Computed values

compound & system & functional & remark & change in E$_{ads}$ with respect to the pristine surface (positive = less strongly bound) [eV] \\
\hline
MoO$_{2}$Cl$_{2}$ on Mo(110) with 3.6 preadsorbed CH$_{3}$ per nm² & slab cell with a surface area of 1.12 nm² & rev-vdW-DF2 & this method missed its lab check on clean surfaces; it may split as it lands & 0.55 \\